Compound, Symmetry, Case, Theory, Calculated band gap [eV]
trigonal KLiAgF6, "P-31c, No. 163", -, LDA, 0.00
orthorhombic Sr3Fe2CuO8, "Pmmm, No. 47", -, r2SCAN, 0.00
monoclinic Cu2SnTe3, "P21/m, No. 11", cell parameters taken from Cu2TiTe3, rev-vdW-DF2, 0.00
trigonal SrRuTeO6, "P312, No. 149", -2.25% isotropic strain within the (0001) plane, HSE06, 1.85